r2SCAN with spin–orbit coupling predicts that mobile electrons in delafossite YCuO2 in R-3m, rhombohedral has a Seebeck coefficient at 900 K (doping 1e+18 per cm³) of -716 μV/K, a Seebeck coefficient at 900 K (doping 1e+19 per cm³) of -518 μV/K, a Seebeck coefficient at 900 K (doping 1e+20 per cm³) of -323 μV/K and a Seebeck coefficient at 900 K (doping 1e+21 per cm³) of -150 μV/K.